At the r2SCAN level, YVO4 [Cmcm] shows an elastic stiffness C44 of 42.4 GPa, an elastic stiffness C55 of 58.5 GPa and an elastic stiffness C66 of 18.9 GPa.
At the r2SCAN level, BaZr(AsO4)2 [C2/m] shows an elastic stiffness C46 of -13.3 GPa.
At the r2SCAN level, Co5Ni2 [C2/m] shows an elastic stiffness C46 of -3.5 GPa.
At the r2SCAN+rVV10 level, SrGe2F6 [C2/m] shows an elastic stiffness C44 of 24.5 GPa, an elastic stiffness C55 of 20.4 GPa, an elastic stiffness C66 of 14.7 GPa, an elastic stiffness C15 of -12.2 GPa, an elastic stiffness C25 of -9.6 GPa and an elastic stiffness C35 of 1.9 GPa.
According to r2SCAN, TbP [Fm-3m] has an elastic stiffness C11 of 216 GPa, an elastic stiffness C12 of 28.8 GPa and an elastic stiffness C44 of 50.8 GPa.
According to r2SCAN, CaP2O6 [P2_1/c] has an elastic stiffness C44 of 37.5 GPa, an elastic stiffness C55 of 31.5 GPa, an elastic stiffness C66 of 29.2 GPa, an elastic stiffness C15 of 1.4 GPa, an elastic stiffness C25 of -2.8 GPa and an elastic stiffness C35 of 0.1 GPa.
At the r2SCAN level, CaLaCo4P4 [P4/mmm] shows an elastic stiffness C11 of 255 GPa, an elastic stiffness C12 of 39.8 GPa, an elastic stiffness C13 of 76.7 GPa, an elastic stiffness C33 of 110 GPa, an elastic stiffness C44 of 84.2 GPa and an elastic stiffness C66 of 85.2 GPa.
At the r2SCAN level, Ti2Rh5Ge [Pbam] shows an elastic stiffness C44 of 136 GPa, an elastic stiffness C55 of 141 GPa and an elastic stiffness C66 of 79.2 GPa.
At the r2SCAN level, Ni2AgZn3 [P4/mmm] shows an elastic stiffness C11 of 216 GPa, an elastic stiffness C12 of 81.5 GPa, an elastic stiffness C13 of 126 GPa, an elastic stiffness C33 of 150 GPa, an elastic stiffness C44 of 71.7 GPa and an elastic stiffness C66 of 52.6 GPa.
According to r2SCAN, Cs3Pb2(CO3)3I [C2/m] has an elastic stiffness C46 of 0.3 GPa.
At the r2SCAN+rVV10 level, Bi8Se7 [P-3m1] shows an elastic stiffness C11 of 80.7 GPa, an elastic stiffness C12 of 29.2 GPa, an elastic stiffness C13 of 25.2 GPa, an elastic stiffness C33 of 36.5 GPa, an elastic stiffness C44 of 22.2 GPa and an elastic stiffness C14 of -12.3 GPa.
According to r2SCAN, NbPd4Pt [Cmmm] has an elastic stiffness C44 of 89.5 GPa, an elastic stiffness C55 of 111 GPa and an elastic stiffness C66 of 101 GPa.